DFT-HSE06 gives NiAl₄ [I4/m, tetragonal] (+2.4% biaxial strain in the (001) plane) a DOS within ~0.2 eV of EF of 0.331 states/eV per atom, a strain energy of 8.966 meV atom⁻¹ and an average in-plane stress (tensile positive) of 4.059 GPa.
SCAN gives Mg₂AgO₆Cl [R3, rhombohedral] a DOS within ~0.2 eV of EF of 0.934 states/eV per atom.
DFT-r2SCAN gives Bi [Pnma, orthorhombic] (started as Pnma) (remark: doubtful: the k-mesh, or the interpolation on it, may be too coarse) a DOS within ~0.2 eV of EF of 0.427 states/eV per atom and a mean carrier speed at the Fermi energy of 6.240 10⁵ m/s.
DFT (LDA) predicts that Ca₃Ag₂Ga [P4/mmm, tetragonal] (+2% biaxial strain in the (100) plane) has a DOS within ~0.2 eV of EF of 0.621 states/eV per atom.
AM05 gives CeGa [Cmcm, orthorhombic] a DOS within ~0.2 eV of EF of 3.583 states/eV per atom, a mean carrier speed at the Fermi energy of 0.720 10⁵ m/s, a spin polarization P close to the Fermi level of 67.36 % and a maximum site-projected spin moment of 0.660 μ_B.
DFT-r2SCAN predicts that Co5Ir [P4/mmm] (-1.5% biaxial strain in the (001) plane, other dimensions held) has a DOS within ~0.2 eV of EF of 0.852 states/eV per atom, a spin polarization P close to the Fermi level of -58.57 % and a maximum site-projected spin moment of 1.977 μ_B.
DFT-HSE06 predicts that RuCo4Al5 [P4/mmm] has a DOS within ~0.2 eV of EF of 0.159 states/eV per atom, a shear modulus (VRH average) of 148.8 GPa, a polycrystalline Young's modulus (Hill) of 359.0 GPa, a second-order elastic constant C11 of 392.0 GPa, a second-order elastic constant C12 of 95.66 GPa and a second-order elastic constant C13 of 116.6 GPa.
DFT (LDA) gives KNaZnCdBiSb [P3m1, trigonal] a DOS within ~0.2 eV of EF of 0.099 states/eV per atom.
rev-vdW-DF2 predicts that PbHgSe2 [Amm2] (at 2 GPa) has a DOS within ~0.2 eV of EF of 0.311 states/eV per atom and a mean carrier speed at the Fermi energy of 4.273 10⁵ m/s.
AM05 predicts that RuPtRhAl [F-43m] (remark: doubtful: the average over energy may be far from the value at the Fermi level itself, and can even change the other way) has a DOS within ~0.2 eV of EF of 1.448 states/eV per atom.
MVS gives Ca₂VO₄ [I4/mmm, tetragonal] (on the lattice of Sr2VO4) a DOS within ~0.2 eV of EF of 0.271 states/eV per atom, a spin polarization P close to the Fermi level of 96.67 % and a maximum site-projected spin moment of 0.997 μ_B.
r²SCAN+rVV10 gives ZrMoS₂Te₂ [P-6m2, hexagonal] a DOS within ~0.2 eV of EF of 0.586 states/eV per atom.